Q: What does DFT-r2SCAN give for Pd4 S1 in P-421c, no. 114 (absolute temperature 300 K)?
A: The upper cut-off frequency enclosing 50% of the integrated spectral thermal conductivity κ(ω) is 57 cm^-1 and the upper cut-off frequency enclosing 90% of the integrated spectral thermal conductivity κ(ω) is 138 cm^-1.

Q: What does r²SCAN+rVV10 give for Mn1 Te3 Th1 in Cmcm, no. 63 (absolute temperature 300 K)?
A: The lattice heat conductivity is 1.1 W/(m·K), the phonon thermal conductivity of the isotopically pure crystal is 1.1 W/(m·K), the lattice thermal conductivity of a polycrystal with 100 nm grains is 0.94 W/(m·K), the phonon thermal diffusivity is 0.82 mm²/s, the CV/V is 1.38 MJ/(m³ K) and the heat-capacity-weighted anharmonic linewidth-to-frequency ratio in percent is 3.8.

Task: estimate the r²SCAN+SOC result for ordered Hg0.8Cd0.2S in P3m1, no. 156 (remark: The undoped crystal's own electrons and holes change the coefficient by 10 μV/K or more up to 10¹⁹ per cm³ at 300 K, up to 10²⁰ at 600 K and up to 10²⁰ at 900 K, and the second set's often at heavier doping and lower temperature too. Those values, of which some even have their sign reversed, hang on the gap, and on giving electrons and holes the same relaxation time. r2SCAN usually makes a gap too narrow. HSE06 gives these bands a gap of 0.64 eV).
Answer: intrinsic electron or hole concentration at 300 K 3.6e+17 per cm³, intrinsic electron or hole concentration at 600 K 2.5e+18 per cm³ and intrinsic electron or hole concentration at 900 K 7.1e+18 per cm³

Task: estimate the DFT-r2SCAN result for As3 Mg2 P1 Si2 in C2, no. 5.
Answer: avg. on-site spring constant k of Mg 95 N/m, avg. on-site spring constant k of Si 216 N/m, avg. on-site spring constant k of As 167 N/m and avg. on-site spring constant k of P 180 N/m